Calculated properties

Task: estimate the result of a mean-field microkinetic model on rev-vdW-DF2 (worse than guessing on published processes) for TiCl4/SiH3N(CH3)2 thermal ALD of TiSi2 on Si/Ti-terminated C54-TiSi2(131) (a < b < c axes) (doses: 10 Pa for 2 s then 100 Pa for 10 s, with 5 s purges) (remark: this model missed its lab check; some by-products' volatility is assumed; saturation is unsure, as dense layers rebuild the surface; no growth of TiSi2, with solid C favoured; that may be false, as this functional puts deposition too far uphill).
Answer: net Si atom uptake per ALD cycle at 200 °C 0.00 atoms/nm², net Ti atom uptake per ALD cycle at 200 °C 0.00 atoms/nm², net Si atom uptake per ALD cycle at 300 °C 0.00 atoms/nm², net Ti atom uptake per ALD cycle at 300 °C 0.00 atoms/nm², net Si atom uptake per ALD cycle at 400 °C 0.00 atoms/nm² and net Ti atom uptake per ALD cycle at 400 °C 0.00 atoms/nm²